Computed values

Q: What does revTPSS give for Mo₂GaC MAX phase?
A: The atomic volume is 13.1 A^3/atom.

Q: What does band alignment (HSE06, as a correction to r2SCAN+rVV10) give for the (311) surface of ordered Ge₀.₁₂₅Si₀.₈₇₅ (P-43m)?
A: The band-edge margin for hydrogen production at pH 7 with the HSE06 hybrid functional is -0.16 eV, the depth of the valence band edge below the water oxidation level at pH 7 with the HSE06 hybrid functional is -0.12 eV and the limiting overpotential available for splitting neutral water on the most stable crystal face at the HSE06 level is -0.16 eV.

Q: What does r2SCAN meta-GGA give for the (001) surface of Ge5 Y2 (Pmmn)?
A: The r2SCAN molecular adsorption energy of H₂ is -0.13 eV.

Task: estimate the r2SCAN meta-GGA result for TaP (I41md).
Answer: modulus of rigidity (G) 128 GPa and Young's modulus (Y) 320 GPa

Q: What does HSE06 hybrid DFT give for Al1 Cd1 Cu1 Te3 (I-42d)?
A: The calculated minimum vertical gap between the valence and conduction bands is 1.84 eV and the calculated fundamental gap including spin–orbit effects is 1.59 eV.

Q: What does r2SCAN meta-GGA give for N8 Sc3 Zn1 Zr5 (R3m) (non-spin-polarized)?
A: The formation enthalpy is -1.47 eV atom⁻¹.

Q: What does HSE06 hybrid DFT give for Cd1 O3 Ti1 (Pna2₁)?
A: The formation enthalpy is -2.35 eV atom⁻¹.
As measured, Cd1 O3 Ti1 (α) has a formation enthalpy of -294.42 kcal/mol (298 K).

Task: estimate the HSE06 hybrid DFT result for C4 Co4 Na12 Nb1 O28 P3 (P1).
Answer: atomic volume 12.1 A^3/atom

Q: What does r2SCAN+rVV10, against HSE06's band edges give for W_{Ta} in O11 Ta2 W2 (R-3m)?
A: The donor transition level below the conduction band minimum is 0.93 eV and the depth of the defect's deepest level from the nearer band edge is 0.93 eV.

Task: estimate the r2SCAN+rVV10 result for the (110) surface of C2 Th1 (I4/mmm).
Answer: specific surface energy 1.18 J/m²

Q: What does r2SCAN+rVV10 give for Gd3 Mg1 O1 (Pm-3m)?
A: The atomic volume is 23.1 A^3/atom.

Task: estimate the a learned potential, on slabs that it relaxed and DFT didn't result for B1 Co2 Fe2 Sm1 (Cmm2) (face: (0 0 1)).
Answer: weighted surface energy ⟨γ⟩ from the Wulff construction (slabs optimised with an ML potential, not with DFT) 2.36 J/m², Wulff area fraction of the main facet family from slabs relaxed with a machine-learning potential but not with DFT 24 %, Wulff shape flatness (MLIP-relaxed slabs, no DFT relaxation) 1, elongation of the Wulff polyhedron based on surface slabs relaxed by a machine-learned force field instead of DFT 1.005, Wulff shape sphericity (MLIP-relaxed slabs, no DFT relaxation) 0.98 and Wulff area fraction of {001} from slabs relaxed with a machine-learned potential and not with DFT 7 %

Task: estimate the r2SCAN meta-GGA result for FeSi-type CoSi.
Answer: crystal density 6.88 g/cm³, decomposition energy ΔEd (compound minus competing phases) -104 meV/atom, cohesive energy per atom 5.16 eV atom⁻¹ and electronic density of states at the Fermi level N(EF) 0.14 per eV per atom
Measurements on it find a density of 6.6 g/cm³ (cubic).

Task: estimate the r2SCAN+rVV10 result for Ag2MgSiTe4 (I-4).
Answer: formation enthalpy -0.31 eV atom⁻¹

Q: What does r2SCAN+rVV10 give for LiCaBr3 (P21/m)?
A: The formation enthalpy is -2.06 eV atom⁻¹.

Q: What does r2SCAN+rVV10 give for Mg2CdTe3 (Cc)?
A: The crystal density is 4.46 g/cm³, the decomposition energy ΔEd (compound minus competing phases) is 2 meV/atom and the cohesive energy per atom is 2.94 eV atom⁻¹.

Task: estimate the r2SCAN+rVV10 result for Vac_{Se}× in ordered VSe₁.₅S₀.₅ (P-6m2) (Se-rich regime).
Answer: defect formation enthalpy ΔHf 2.24 eV

Task: estimate the r2SCAN+rVV10 result for Al3 Re1 Y2 (R-3m).
Answer: modulus of rigidity (G) 69 GPa and Young's modulus (Y) 172 GPa

Task: estimate the r2SCAN+U result for the (100) surface of Li3Ni4SbO8 (C2/m) (remark: may be polar).
Answer: specific surface energy 1.27 J/m²

Q: What does r2SCAN+rVV10 give for Bi1 Ga8 Sb7 (F-43m)?
A: The bulk modulus K is 54 GPa.

Task: estimate the HSE06 hybrid DFT result for Ag2S3 (Fdd2).
Answer: calculated minimum vertical gap between the valence and conduction bands 1.77 eV

Q: What does r2SCANh give for C16 O48 Pb1 Ti7 (P-1)?
A: The atomic volume is 11.6 A^3/atom.

Task: estimate the r2SCAN+rVV10 result for F5 Sr1 Y1 (C2/c).
Answer: formation enthalpy -4.44 eV atom⁻¹

Task: estimate the r2SCAN meta-GGA result for NiPt5 (Cmmm).
Answer: ΔE for the lowest-energy site swap of two unlike atoms 0.17 eV